Computed values

* ZrCl4 on the Si(100)-(2×1):Cl surface, one Cl on every dimer atom, coverage 0.85 per nm², intact: r2SCAN+rVV10 adsorption-induced deformation energy of the surface 0.00 eV, distortion energy of the adsorbate, E_dist,ads 0.01 eV, interaction energy of the deformed adsorbate and surface -0.35 eV, nonlocal dispersion contribution to the adsorption energy -0.25 eV, ΔZPE of adsorption 0.01 eV, highest harmonic vibrational frequency of the adsorbate 423 1/cm
* SiMe2Cl2 adsorbed on fluorinated monoclinic HfO2(-111), with 18.3 F per nm², coverage 0.76 per nm², intact: r2SCAN+rVV10 (remark: the surface is metastable, as it has a lower form) adsorption-induced deformation energy of the surface 0.13 eV, distortion energy of the adsorbate, E_dist,ads 0.03 eV, interaction energy of the deformed adsorbate and surface -0.74 eV, nonlocal dispersion contribution to the adsorption energy -0.38 eV